First-principles data

CaIn2 [No. 194], (10-12) slab, In termination above In and 2 Ca by DFT (r2SCAN) => work function 3.46 eV
Sc8Se [No. 189], (0001) slab, Sc3Se termination above 5 Sc by DFT (r2SCAN) => work function 2.91 eV
Sr4ZnIn3 [No. 123], (001) slab, a half layer of Zn termination above Sr by DFT (r2SCAN) => work function 3.49 eV
CrMn2GeC [No. 140], (110) slab, Mn2Ge2 termination above Mn by DFT (r2SCAN) => work function 4.20 eV
Ca2PdPtZn [No. 44], (110) slab, a half layer of Zn termination above Ca by DFT (r2SCAN) => work function 2.94 eV
α-Fe, (110) slab, Fe termination above Fe by DFT (r2SCAN) => work function 4.87 eV; vs expt.: work function = 5.05 eV (bcc, single crystal, (110) face)
LaGa2 [No. 191], (10-11) slab, Ga termination above La by DFT (r2SCAN) => work function 3.63 eV
GaIrO4 [I41md], (101) surface, ending in Ga over O by DFT (r2SCAN) => work function 4.18 eV